[MACE-MPA-0 (machine-learned potential)] D03-ordered triiron aluminide (remark: without LO-TO splitting): highest Γ-point phonon frequency = 330 1/cm
[SevenNet-0 (machine-learned potential)] TiCd2 (P63/mmc) (remark: without LO-TO splitting): highest Γ-point phonon frequency = 321 1/cm